{"compound": "zirconium", "space_group": "P63/mmc", "system": "Ge diffusion by exchange with a vacancy, substitutional on the Zr site, paired with V_Zr", "method": "RPBE on r2SCAN geometries", "remark": "not checked against measurements", "migration barrier (within the (001) plane) [eV]": 0.94, "upper bound on the migration barrier (in all three dimensions) [eV]": 1.05, "top of the highest hop in which the guest moves (above the lowest guest-vacancy pair) [eV]": 0.94, "solute-vacancy binding energy (positive if they attract) [eV]": 0.15}
{"compound": "molybdenum disilicide", "space_group": "I4/mmm", "system": "Re interstitial migration", "method": "DFT (r2SCAN)", "remark": "not checked against measurements", "migration barrier (within the (001) plane) [eV]": 1.46, "migration barrier (in all three dimensions) [eV]": 2.37, "energy of the true interstitial above the lowest form, where it takes a host atom's site [eV]": 0.12, "migration barrier as a true interstitial, never resting on a host atom's site [eV]": 1.34}
{"compound": "ruthenium aluminide", "space_group": "Pm-3m", "system": "Sb diffusion by exchange with a vacancy, starting from Sb_Ru + V_Ru, lowest-energy pair with Sb moved to the Al site", "method": "optB86b-vdW on r2SCAN geometries", "remark": "not checked against measurements; an upper bound; activation energies built on it missed their lab check", "migration barrier (in all three dimensions) [eV]": 2.76, "top of the highest hop in which the guest moves (above the lowest guest-vacancy pair) [eV]": 1.74}
{"compound": "rhodium silicide", "space_group": "Pnma", "system": "vanadium interstitial migration, lattice parameters b < a < c", "method": "RPBE on r2SCAN geometries", "remark": "not checked against measurements", "migration barrier (along [010]) [eV]": 0.74, "migration barrier (within the (100) plane) [eV]": 0.78, "migration barrier (in all three dimensions) [eV]": 1.05, "solution energy at the highest saddle (against bulk V) [eV]": 3.63}
{"compound": "Ti5Si3", "space_group": "P63/mcm", "system": "Be migration by the vacancy mechanism, on Ti's site, paired with a vacancy of Ti", "method": "RPBE on r2SCAN geometries", "remark": "not checked against measurements; an upper bound; activation energies built on it missed their lab check", "migration barrier (along [001]) [eV]": 2.34, "upper bound on the migration barrier (in all three dimensions) [eV]": 2.61, "top of the highest hop in which the guest moves (above the lowest guest-vacancy pair) [eV]": 1.09}
{"compound": "NbC", "space_group": "Fm-3m", "system": "Cd migration by the vacancy mechanism, on Nb's site, paired with a vacancy of Nb", "method": "optB86b-vdW on r2SCAN geometries", "remark": "not checked against measurements; an upper bound; activation energies built on it missed their lab check", "migration barrier (in all three dimensions) [eV]": 3.55, "top of the highest hop in which the guest moves (above the lowest guest-vacancy pair) [eV]": 1.15}
{"compound": "ScAl", "space_group": "Pm-3m", "system": "Mo diffusion by exchange with a vacancy, substitutional on the Al site, paired with V_Al", "method": "DFT (r2SCAN)", "remark": "not checked against measurements; the whole cell distorts, so it may depend on the cell's size; an upper bound; activation energies built on it missed their lab check", "migration barrier (in all three dimensions) [eV]": 2.91, "top of the highest hop in which the guest moves (above the lowest guest-vacancy pair) [eV]": 2.81}
{"compound": "alpha-quartz germanium oxide", "system": "Be interstitial migration, path: the lowest for long-range travel along one line, charge +2", "method": "hybrid DFT (HSE06)", "remark": "not checked against measurements", "migration barrier [eV]": 0.48, "migration volume (positive if pressure raises the barrier) [Å³]": 1.8, "slope of the migration barrier with tensile biaxial strain in the (001) plane [meV/%]": -11, "slope of the migration barrier with tensile strain under uniaxial stress along [100] (minimum over orientations) [meV/%]": -12, "slope of the migration barrier with tensile strain under uniaxial stress along [100] (maximum over orientations) [meV/%]": 5}
{"compound": "diffusion of the pair of substitutional Sb and a vacancy on Si sites along the coincidence interface of tetragonal MoSi2(110) with Si-terminated 3C-SiC(111)", "system": "matched at 4:9 surface cells, rotated by 0.1°, SiC strained by -2% and -2.3%", "method": "DFT (r2SCAN)", "remark": "this method missed its lab check; an idealized interface", "migration barrier (along [-111]) [eV]": 2.04, "migration barrier (in the plane, perpendicular to [-111]) [eV]": 2.04, "migration barrier in the easiest direction minus the bulk's [eV]": 1.07, "migration barrier in the easiest direction minus the bulk's, plus the segregation energy [eV]": -0.15}
{"compound": "Ni3Si", "space_group": "Pm-3m", "system": "Fe migration by the interstitial mechanism", "method": "RPBE on r2SCAN geometries", "remark": "not checked against measurements", "migration barrier (within the (001) plane) [eV]": 0.36, "migration barrier (in all three dimensions) [eV]": 1.15, "solution energy at the highest saddle (against bulk Fe) [eV]": 3.98, "energy of the true interstitial above the lowest form, where it takes a host atom's site [eV]": 0.21, "migration barrier as a true interstitial, never resting on a host atom's site [eV]": 0.88}
{"compound": "nickel disilicide", "space_group": "Fm-3m", "system": "Au interstitial migration", "method": "DFT (r2SCAN)", "remark": "not checked against measurements", "migration barrier (in all three dimensions) [eV]": 1.93, "solution energy at the highest saddle (against bulk Au) [eV]": 5.74}
{"compound": "iridium monosilicide", "space_group": "Pnma", "system": "Mn interstitial migration, lattice parameters b < a < c", "method": "RPBE on r2SCAN geometries", "remark": "not checked against measurements", "migration barrier (along [010]) [eV]": 1.62, "migration barrier (within the (100) plane) [eV]": 1.62, "migration barrier (in all three dimensions) [eV]": 1.81, "solution energy at the highest saddle (against bulk Mn) [eV]": 3.00}